Simulation summary

| Formula | Case | Method | Mean Pb–OH bond distance [Å] | Mean count of donated hydrogen bonds to outer-sphere water | Average number of HBs accepted from the outer solvating waters |
|---|---|---|---|---|---|
| aqueous species Pb(OH)3⁻ | trig. pyramidal, 2S + 1 = 1 | B3LYP-D4/C-PCM with 12 explicit outer waters | 2.302 | 2 | 5.5 |